Within r2SCAN+rVV10, the reaction O-H* + SiMe3(NMe2) → O-SiMe3* + HNMe2 (SiMe3(NMe2) = (dimethylamino)trimethylsilane) on amorphous Si2N2O surface model with NH2, OH and NH groups at respective areal densities of 1.7, 3.4 and 3.4 nm⁻² (1.18 nm² cell) (remark: not checked against measurements; its edge-sharing tetrahedra may be unusually reactive; one patch of a glass that a learned potential made; the slab has a lower form) is found to have a ΔE_rxn (separated reactants → adsorbed products) of -1.32 eV, an energy of the separated products relative to the separated reactants of -0.96 eV and a desorption energy of the gaseous by-product of 0.36 eV.